{"compound": "C dangling bond with three Si neighbors and an added S atom near the polar 4H-SiC/SiO2 interface", "system": "0.9 Å into the 4H-SiC from interface 2, the C face, (000-1), of 4H-SiC against SiO2", "method": "HSE06 hybrid DFT", "remark": "one site in one model; a lower structure may be missing; its depth differs with its charge; this method missed its lab check", "transition level above valence band of 4H-SiC (+1/0) [eV]": 0.59, "transition level above valence band of 4H-SiC (0/-1) [eV]": 2.11}
{"compound": "V_O–2H cluster near the Al2O3/4H-SiC(0001) heterointerface", "system": "0.8 Å into the amorphous Al2O3 from interface 1, the Si face, (0001), of 4H-SiC against Al2O3", "method": "HSE06 hybrid DFT", "remark": "one site in one model; a metastable level; the passivant doesn't stay bonded at the defect; this method missed its lab check", "transition level above valence band of 4H-SiC (+4/+3) [eV]": 0.79}